Computed values

With transition-state theory on r²SCAN+rVV10, we obtain for the reaction Y-O-H* + SiH(NMe2)3 → Y-O-SiH(NMe2)2* + HNMe2 (next cycle's ligand exchange; following O-H* + YCp3 → O-Y(C5H5)2* + CpH and then O-Y(C5H5)2* + H2O → O-Y(C5H5)(OH)* + CpH and then O-Y(C5H5)(OH)* + H2O → O-Y(OH)2* + CpH; the grafted Y is bonded to three O and one OH of the surface) on SiO2(101) (α-cristobalite, 4.9 single silanols/nm²) (1.63 nm² surface cell) (remark: this method missed its lab check on barriers; a barrierless path may exist; a higher saddle may lie on the way; a surface group had already gained or lost an atom, unlike in the equation; the reference surface relaxed to a lower form; the starting fragment isn't quite the equation's) a log_10 k(100 °C) for barrier crossing by the adsorbed reactant (k in s⁻¹) of -2.7, a log_10 k(200 °C) for barrier crossing by the adsorbed reactant (k in s⁻¹) of 0.3, a log_10 k(300 °C) for barrier crossing by the adsorbed reactant (k in s⁻¹) of 2.2 and a log_10 k(400 °C) for barrier crossing by the adsorbed reactant (k in s⁻¹) of 3.5. With transition-state theory on HSE06-D3(BJ)//r²SCAN+rVV10, we obtain for the reaction Ge-H* + InMe3 → Ge-InMe2* + CH4 (ligand exchange on a hydrogen-ended surface) on Ge(111), with one H on each top Ge atom (1.25 nm² cell) (remark: not checked against measurements) a base-10 logarithm of the rate constant (s⁻¹) at 300 °C, with the adsorbed state as the initial state of 3.7 and a base-10 logarithm of the rate constant (s⁻¹) at 400 °C, with the adsorbed state as the initial state of 5.0.